{"formula": "amorphous Al2O3 with 7.2 OH per nm²", "case": "surface Al atom (bonded to 5 O, and to O of the adsorbate; 1.8 Å below the adsorbate-free surface's top heavy atom) beside intact adsorbed Ti(OMe)4, coverage 0.90 per nm²", "xc": "HSE06 ΔSCF on r2SCAN+rVV10 geometries", "remark": "its lab check passed, but had no case like this; one small patch, and a learned potential made the glass; the surface is metastable, as it has a lower form", "core-level Al 2p3/2 binding-energy shift (relative to the substrate's own line) [eV]": 0.81}